- reaction of RhCl(CO)2 with HBr to form RhBr(CO)2 and HCl in the gas phase: collision-limit rate theory on PW6B95-D3(BJ)//ωB97X-D3(BJ) (remark: the same calculation in ωB97M-V missed its lab check on rates; no saddle was found, and the real rate may be far lower) upper limit to log₁₀ k at 100 °C (high-pressure limit, k in cm³ molecule⁻¹ s⁻¹) -9.5, upper limit to log₁₀ k at 200 °C (high-pressure limit, k in cm³ molecule⁻¹ s⁻¹) -9.5, upper limit to log₁₀ k at 300 °C (high-pressure limit, k in cm³ molecule⁻¹ s⁻¹) -9.4, upper limit to log₁₀ k at 400 °C (high-pressure limit, k in cm³ molecule⁻¹ s⁻¹) -9.4